Task: estimate the LAK on r2SCAN geometries result for an O atom (bonded to 1 In, 1 Ga and 2 Zn; to 1 In, 1 Ga and 1 Zn without the defect; 3.56 Å from the defect) at interstitial H (charge +1; as a hydroxyl; nearest metals Ga at 2.3 Å, Zn at 2.5 Å, Zn at 2.6 Å, Ga at 2.6 Å and Zn at 2.8 Å) in amorphous InGaZnO4 quenched at 270 K/ps (remark: such values missed their lab check; a learned potential made the glass; includes a lasting rearrangement of the glass).
Answer: C_Q(¹⁷O) 1.12 MHz